First-principles data

A H–Be defect pair (H_i–Be_B) in c-boron nitride (charge 0, Cs symmetry, atom: the defect's H, with 1 N and 1 Be as neighbours) was studied in r2SCAN, where its ∠N–H–Be equals 121 °, its H···A distance (A = nearest acceptor faced by N–H, here N) equals 1.71 Å, its N···N distance to the nearest acceptor that the N–H bond points toward equals 2.73 Å and its N-H···N angle to the nearest acceptor that the N-H bond points toward equals 177 °.